Computed values

Calculations on one adsorbed hafnium atom at a step with a triangular microfacet (B type) on the (0001) surface of ruthenium with DFT-PBEsol yield an adatom energy at the step bottom relative to the terrace of -0.775 eV.

Calculations on polar orthorhombic (Pca21) ZrO2 with Ge on 6.25% of the cation sites and Ti on 6.25% of the cation sites (stress-free, one quasi-random Zr28Ge2Ti2O64 cell, uniform polarization reversal with the polar and spacer layers swapping roles) with DFT-PBEsol (remark: the same calculation in r2SCAN+rVV10 missed its lab check; the polar phase is strongly distorted; real films switch at far lower fields) yield an intrinsic coercive field from the maximum slope of the switching path, forward of 4.1 MV/cm and an intrinsic coercive field from max. dE/dP along the path, backward switching of 4.5 MV/cm.

With DFT-r2SCAN, we obtain for an O atom (bonded to 3 In and 1 Ga; 3.13 Å from the defect) at interstitial H (charge +1; as a hydroxyl; nearest metals Zn at 2.4 Å, In at 2.6 Å, In at 2.7 Å, In at 2.8 Å and In at 3.4 Å) in amorphous In-Ga-Zn oxide (In:Ga:Zn = 3:1:1) (remark: not checked against measurements; a learned potential made the glass; without the cell's charged background, about 0.2 eV higher per unit of positive charge; with the core hole its sign may differ) an initial-state O 1s binding energy relative to the average for oxygen in the defect-free film of 0.29 eV and an initial-state oxygen 1s core-electron binding energy minus that of the same atom without the defect of 0.08 eV.

With DFT-r2SCAN, we obtain for a defect pair of nitrogen replacing oxygen and aluminum replacing hafnium in ordered Hf₀.₅Zr₀.₅O₂ (Pc, no. 7) (polar orthorhombic phase, Hf and Zr in alternate (001) planes, charge +3, at a 3-fold site of O, C1 symmetry, local vibrational mode: the highest of 2) (remark: its lab check passed, but had no case like this) a harmonic frequency ω of 1171 cm^-1 and a localised-mode wavenumber in the harmonic approximation for ¹⁵N rather than ¹⁴N on the defect's N site of 1148 cm^-1.

With BEEF-vdW on rev-vdW-DF2 geometries, we obtain for an ordered monolayer of the phosphonic acid C6H6F9O3P (R-PO(OH)2 → RPO3H* + H*, R = 1H,1H,2H,2H-perfluorohexyl, H* on a surface anion) on bare (101)-oriented anatase TiO₂ substrate (remark: not checked against measurements; a small difference, which magnifies errors) a ΔE_rxn per additional molecule for a coverage change from 2.07 to 2.58 nm⁻² (exothermic if negative) of -2.3 eV and a ΔE_rxn per additional molecule for a coverage change from 2.58 to 3.45 nm⁻² (exothermic if negative) of -2.5 eV.

With binary-encounter-Bethe (BEB) theory on Hartree-Fock orbitals with an ωB97M-V threshold, we obtain for gaseous MgCp(CF3) (name: (cyclopentadienyl)(trifluoromethyl)magnesium) (remark: not checked against measurements) a total electron ionization cross section at 70 eV of 16.1 Å², a total electron ionization cross section at 100 eV of 16.2 Å², a total electron ionization cross section at 200 eV of 13.5 Å², a total electron ionization cross section at 500 eV of 8.31 Å² and a total electron ionization cross section at 1000 eV of 5.14 Å².

With RPBE on r2SCAN+rVV10 geometries, we obtain for single Sr atom on freestanding monolayer 1H-MoS₂ with one Mo and three adjacent S atoms removed from the upper face (remark: the same calculation in r2SCAN+rVV10 missed its lab check) a saddle-point energy for permeation through the sheet, relative to an adatom on the pristine sheet of -0.49 eV.

With DFT (LDA), we obtain for rock-salt CaO with 1 Be for Ca in 16 formula units (stress-free, space group R3m, pseudocubic axes a ≤ b ≤ c) (remark: not checked against measurements) a lattice parameter a of 4.690 angstrom, a b-axis length of 4.690 angstrom, a c of 4.690 angstrom, a cell volume per formula unit of 25.78 Å^3 and a largest absolute difference between a cell angle and 90° of 0.6 °.